Pt-Au compound PtAu<sub>5</sub> [Cmmm], (0 1 0) face, 6.0 Å slab by r2SCAN+SOC → D(E) averaged from about 0.2 eV below to about 0.2 eV above E<sub>F</sub> 0.303 states/eV per atom
GaGe<sub>2</sub>Sb [I-42d], (1 1 0) face, 6.3 Å slab by LDA (remark: doubtful) → D(E) averaged from about 0.2 eV below to about 0.2 eV above E<sub>F</sub> 0.269 states/eV per atom
U-Hg compound UHg<sub>2</sub> [P6/mmm], (11-20) face, 7.6 Å slab by r2SCAN → D(E) averaged from about 0.2 eV below to about 0.2 eV above E<sub>F</sub> 0.893 states/eV per atom, near-E<sub>F</sub> spin polarization 11.57 %, maximum local spin moment 3.128 Bohr magnetons
PuRu2Si2 [I4/mmm], (100) surface, 4.1 Å film by r2SCAN → D(E) averaged from about 0.2 eV below to about 0.2 eV above E<sub>F</sub> 1.088 states/eV per atom, near-E<sub>F</sub> spin polarization 37.62 %, maximum local spin moment 5.123 Bohr magnetons